Computed values

[r2SCAN+rVV10] a shorted capacitor of tetragonal (P4mm) KNbO3 (001) between LaO-ended LaNiO3(001) electrodes, 17 cation planes thick, ending in NbO2, cubic perovskite LaNiO3 strained to fit the film, started as one domain, polarity named as it started (remark: not checked against measurements; the film split into two opposed domains, so its polarization and field are only means; sensitive to the k-mesh; carriers spilled into the film in r2SCAN+rVV10, so barriers and fields reflect a pinned band edge, not the interface; rough, as the potential in the film isn't linear): electric displacement field in the film's middle = 15.4 μC/cm²
[r2SCAN+rVV10] shorted Hf0.5Zr0.5O2-based FeCAP (Pca21 phase, (111) orientation) with Pt(111) electrodes, 6 cation planes thick, ordered alloy, fcc Pt strained to fit the film, abrupt single-domain model, polarization counted from cubic fluorite, with Si in place of all the outermost cations at its top interface, polarized toward the top interface (remark: not checked against measurements; an electrode reconstructed; rough, as the potential in the film isn't linear): electric displacement field in the film's middle = 26.4 μC/cm²